DFT results

orthorhombic Pd₈AuIn₂ (Immm, #71) was studied in PET-OMat-S (machine-learned potential), where its compression modulus equals 116 GPa.
The neutral point defect Hᵢ in tetragonal Si₆Ge₅Sn (P-4m2, #115) (24-atom supercell, referenced to the pure elements) was studied in r2SCAN+rVV10, where its formation enthalpy equals 1.54 eV.
The neutral point defect V(Se) (6-fold site) in orthorhombic SrAg₅Se₄ (Immm, #71) (30-atom supercell, referenced to the pure elements) was studied in LDA (remark: doubtful: it includes the strain energy of another functional's geometry), where its formation enthalpy equals 2.19 eV.
Within PET-OMAD-S (machine-learned potential), the tetragonal HfTa₄C₅(001) surface (I4/m, #87) (slab thickness = 4.5 Å) is found to have a surface energy σ of 1.82 J/m^2.
the tetragonal V₇Cr(100) surface (I4/mmm, #139) (slab thickness = 10.4 Å) was studied in vdW-DF-C09 (remark: doubtful: it includes the strain energy of another functional's geometry), where its surface energy σ equals 3.08 J/m^2.
Within MACE-MPA-0 (machine-learned potential), the hexagonal RhZn₂Al₆(10-10) surface (P-62m, #189) (slab thickness = 12.3 Å) is found to have a surface energy σ of 0.91 J/m^2.
Within HSE06, the tetragonal RhPd₅(110) surface (P4/mmm, #123) (slab thickness = 5.8 Å) is found to have a calculated energy gap of 0.00 eV.
The neutral point defect Srᵢ in tetragonal SrPt₂Zn₄ (P4₂/mnm, #136) (28-atom supercell, referenced to the pure elements) was studied in MACE-MPA-0 (machine-learned potential), where its formation enthalpy equals 3.23 eV.
A neutral Pt-on-Mg antisite in MgWPt2 (P4/mmm) (32-atom cell, from the pure elements) was studied in MS0 (remark: doubtful: it includes the strain energy of another functional's geometry), where its formation enthalpy equals 0.17 eV.
Within r2SCAN+rVV10, the rhombohedral TiV₂NiSi₂(11-20) surface (R-3m, #166) (slab thickness = 5.5 Å) (remark: doubtful) is found to have a magnetization M of 0.54 μB per atom.
Within HSEsol, the tetragonal Mg₃SnSe₄(100) surface (I-42m, #121) (slab thickness = 15.4 Å) is found to have an electron affinity χ of 5.43 eV.
A neutral Fe vacancy in FeSb2O6 (P42/mnm) (36-atom cell) was studied in r²SCAN, where its average DOS within approximately ±0.4 eV of the Fermi level equals 0.119 states/eV per atom, its spin polarization near the Fermi level equals -96.47 %, its net magnetic moment of the simulation cell (spin only) equals 14.01 Bohr magnetons and its largest local magnetic moment (spin contribution) equals 3.979 Bohr magnetons.
the orthorhombic Ag₃AsSe₄(100) surface (Pmn2₁, #31) (slab thickness = 11.9 Å) was studied in PBEsol, where its ionization potential equals 4.91 eV.
Within AM05, AgCu3 (R-3m) is found to have an average DOS within approximately ±0.2 eV of the Fermi level of 0.284 states/eV per atom.
Within PBEsol, the neutral point defect Ti(Ga) (site 1 of 2) in hexagonal TiGa₆ (P6₃/mmc, #194) (gallium-rich, 28 atoms/cell) is found to have a formation enthalpy of 1.73 eV.
tetragonal RhAg₃Zn₄ (P4/mmm, #123) was studied in PET-MAD-S 1.6 (machine-learned potential), where its lowest optical phonon frequency at Γ (imaginary shown as negative) equals 59.81 cm-1.
Within r²SCAN, a neutral Na interstitial in CsNaPb2Br6 (R3) (30-atom cell) (remark: doubtful: the moment doesn't fit the electron count, so bands are partly filled on this k-mesh) is found to have a net magnetic moment of the simulation cell (spin only) of 0.778 Bohr magnetons and a largest local magnetic moment (spin contribution) of 0.105 Bohr magnetons.
A neutral Ge-on-Se antisite in LaYGeSe (R3m) (28-atom cell) was studied in r²SCAN, where its average nearest-neighbor outward relaxation at the defect site equals -0.034 Å and its largest displacement of a host atom equals 0.065 Å.
A (010) thin film of La₆Ag₅Al (t_film ≈ 8 Å, surface ∥ parent {110}_cubic, outermost Ag → Mg) was studied in HSE06 (remark: doubtful), where its average DOS within approximately ±0.2 eV of the Fermi level equals 0.930 states/eV per atom.
The neutral point defect Iᵢ in trigonal KGeO₆I (P312, #149) (54 atoms per supercell) was studied in CAM-B3LYP, where its calculated widest band gap in the vicinity of the Fermi level equals 3.022 eV, its calculated E_gap (HOMO-LUMO) equals 1.502 eV, its net magnetic moment of the simulation cell (spin only) equals 1 Bohr magnetons and its largest local magnetic moment (spin contribution) equals 0.080 Bohr magnetons.
rhombohedral Ba₄Pd₄Li₃AgZn₄ (R3m, #160) was studied in PET-OMat-S (machine-learned potential), where its enthalpy of formation equals -0.41 eV atom⁻¹.
Within MS-B86bl, monoclinic Mg₆Pt₅Au (P2/m, #10) is found to have an average DOS within approximately ±0.4 eV of the Fermi level of 0.234 states/eV per atom.
A neutral Ta vacancy (next to 4 Ta and 12 V) in TiTa3V8 (P3m1) (36-atom cell) was studied in r²SCAN, where its average DOS within approximately ±0.4 eV of the Fermi level equals 1.197 states/eV per atom.
Within PBEsol+DMFT, the (110) surface of HfMnAu4 (P4/mmm) (9.8 Å film) is found to have a max. long-lived d moment (PM state) of 3.927 Bohr magnetons and a largest instantaneous d-electron local moment of 4.006 Bohr magnetons.
monoclinic SrZrO₃ (C2/m, #12) was studied in HSE06, where its calculated widest band gap in the vicinity of the Fermi level equals 5.393 eV and its calculated E_gap (HOMO-LUMO) equals 5.393 eV.
A neutral Bi-on-Zr antisite in ZrBi (P213) (32-atom cell, Zr-rich) was studied in HSE06 (remark: doubtful: it includes the strain energy of another functional's geometry), where its formation enthalpy equals 3.51 eV.
The point defect W(Ca) in orthorhombic SrCaGaSi (Amm2, #38) (1 of 7 replaced) was studied in r²SCAN, where its average DOS within approximately ±0.4 eV of the Fermi level equals 0.484 states/eV per atom.
The (010) surface of Sc3InN4 (Pmmn) (11.3 Å film) was studied in PBEsol, where its electron affinity χ equals 3.28 eV.
The neutral point defect Sr(In) (5-fold site) in triclinic Sr₃In₇Ga₄ (P-1, #2) (28-atom supercell, referenced to the pure elements) was studied in r²SCAN (remark: doubtful: a reported test of magnetic order or of stability may not show what is said of it), where its formation enthalpy equals 0.23 eV.
the trigonal SnTe₂(10-10) surface (P-3m1, #164) (slab thickness = 11.1 Å) was studied in optPBE-vdW, where its surface energy σ equals 0.38 J/m^2.
Within HSE06, the point defect Sb(Sn) in tetragonal HgSnAs₂ (I-42d, #122) (1 of 8 replaced) is found to have a calculated E_gap (HOMO-LUMO) of 0.000 eV.
Within r²SCAN, As substituting for O (next to 2 Ge and 1 Pd) in a sheet of Pd2GeO6 (1 in 30) (remark: doubtful) is found to have an electron affinity χ of 6.39 eV.